First-principles data

* Rb2K3IO6 (C2/m): r²SCAN electron occupation of the 2p subshell per oxygen atom 5.1, normalized first moment of the occupied O 2p projected density of states about the VBM -1.54 eV
* AuSn5 (Cmmm): r²SCAN electron occupation of the 5d subshell per gold atom 9.6, DOS-weighted average of E − E_F over occupied Au 5d states -4.66 eV, electron occupation of the 5s subshell per tin atom 1.7, DOS-weighted average of E − E_F over occupied Sn 5s states -6.61 eV, electron occupation of the 5p subshell per tin atom 2.3, DOS-weighted average of E − E_F over occupied Sn 5p states -3.46 eV
* Au1 La3 Ni8 (No. 160): r²SCAN electron occupation of the 5d subshell per lanthanum atom 2.6, DOS-weighted average of E − E_F over occupied La 5d states -2.86 eV, electron occupation of the 4f subshell per lanthanum atom 0.3, DOS-weighted average of E − E_F over occupied La 4f states -1.85 eV, electron occupation of the 3d subshell per nickel atom 8.9, DOS-weighted average of E − E_F over occupied Ni 3d states -1.70 eV
* La12 Si5 Zn1 (No. 71): r²SCAN electron occupation of the 3p subshell per silicon atom 2.8, DOS-weighted average of E − E_F over occupied Si 3p states -2.13 eV
* MgPtAuIn (F-43m): r²SCAN electron occupation of the 5d subshell per platinum atom 9.3, DOS-weighted average of E − E_F over occupied Pt 5d states -3.17 eV, electron occupation of the 5d subshell per gold atom 9.7, DOS-weighted average of E − E_F over occupied Au 5d states -5.26 eV, electron occupation of the 5s subshell per indium atom 1.3, DOS-weighted average of E − E_F over occupied In 5s states -6.70 eV
* Mg3In2Ga2 (C2/m): r²SCAN electron occupation of the 4p subshell per gallium atom 2.6, DOS-weighted average of E − E_F over occupied Ga 4p states -3.11 eV
* K3 O3 Sb1 (No. 198): r²SCAN electron occupation of the 2p subshell per oxygen atom 5.2, normalized first moment of the occupied O 2p projected density of states about the VBM -1.56 eV
* Cl3 Re3 Te8 (No. 18): r2SCAN+rVV10 electron occupation of the 3p subshell per chlorine atom 5.5, normalized first moment of the occupied Cl 3p projected density of states about the VBM -2.88 eV